At the r2SCAN+U level, Ni2O3 (Ia-3) shows a largest atomic moment of 1.19 μB, a magnetisation of 0.49 T, a size of the spin polarisation at Fermi level of 100 % and a lead of parallel spins over the best other order of 27.6 meV per magnetic atom.

At the r2SCAN+rVV10 level, CuFeGeO4 (Imma) (remark: the magnetic order is undecided) shows a largest atomic moment of 3.66 μB, a magnetisation of 0.80 T, a size of the spin polarisation at Fermi level of 100 % and a lead of parallel spins over the best other order of 1 meV per magnetic atom.

At the r2SCAN+rVV10 level, LiCrVF6 (P4_2nm) (remark: the magnetic order is undecided) shows a largest atomic moment of 2.53 μB, a magnetisation of 0.71 T and a lead of parallel spins over the best other order of 1 meV per magnetic atom.

According to DFT (r2SCAN), LiMgTiOsO6 (R3) has a largest atomic moment of 1.26 μB, a magnetisation of 0.00 T and a lead of parallel spins over the best other order of -66.6 meV per magnetic atom.

According to DFT (r2SCAN), RaCoCrO4 (Cc) has a largest atomic moment of 2.32 μB, a magnetisation of 0.10 T and a lead of parallel spins over the best other order of -104.8 meV per magnetic atom.

According to DFT (r2SCAN), CuTiF6 (P4/mmm) has a largest atomic moment of 0.76 μB, a magnetisation of 0.00 T, a size of the spin polarisation at Fermi level of 0.0 % and a lead of parallel spins over the best other order of -88 meV per magnetic atom.

According to DFT (r2SCAN), TiW (Fd-3m) has a largest atomic moment of 0.66 μB, a magnetisation of 0.30 T, a size of the spin polarisation at Fermi level of 23 % and a lead of parallel spins over the best other order of 7 meV per magnetic atom.

At the DFT (r2SCAN) level, MnCo2B3 (P212121) shows a largest atomic moment of 2.09 μB, a magnetisation of 0.67 T, a size of the spin polarisation at Fermi level of 27 % and a lead of parallel spins over the best other order of 11.5 meV per magnetic atom.

At the DFT (r2SCAN) level, Ag3F8 (P2_1/c) shows a largest atomic moment of 0.52 μB, a magnetisation of 0.00 T and a lead of parallel spins over the best other order of -2 meV per magnetic atom.

According to DFT (r2SCAN), FeSO4 (ferrous sulfate) (I4_1/amd) has a largest atomic moment of 3.55 μB, a magnetisation of 0.00 T and a lead of parallel spins over the best other order of -10.6 meV per magnetic atom. In the lab, FeSO4 (orthorhombic, Cmcm) shows an ordered moment of 4.1 μB (for Fe, 4.2 K).

According to r2SCAN+U, RaBaFeMoO6 (F-43m) has a largest atomic moment of 3.53 μB, a magnetisation of 0.00 T and a lead of parallel spins over the best other order of -7 meV per magnetic atom.

At the DFT (r2SCAN) level, Sr2MnAlO5 (Ima2) shows a largest atomic moment of 3.17 μB, a magnetisation of 0.00 T and a lead of parallel spins over the best other order of -31 meV per magnetic atom.

According to r2SCAN+U, MoBAs2O9 (P4cc) (remark: the magnetic order is undecided) has a largest atomic moment of 0.43 μB, a magnetisation of 0.00 T and a lead of parallel spins over the best other order of 0.0 meV per magnetic atom.

According to r2SCAN+U, RaBaFeTeO6 (Cccm) has a largest atomic moment of 3.41 μB, a magnetisation of 0.00 T and a lead of parallel spins over the best other order of -23 meV per magnetic atom.

At the DFT (PBE) level, Ho2CuGe4O12 (P-1) (remark: 4f moments left out) shows a largest atomic moment of 0.63 μB, a magnetisation of 0.00 T and a lead of parallel spins over the best other order of -1 meV per magnetic atom.

At the r2SCAN+U level, PdCrCl6 (R3) (remark: the magnetic order is undecided) shows a largest atomic moment of 2.71 μB, a magnetisation of 0.12 T and a lead of parallel spins over the best other order of -18 meV per magnetic atom.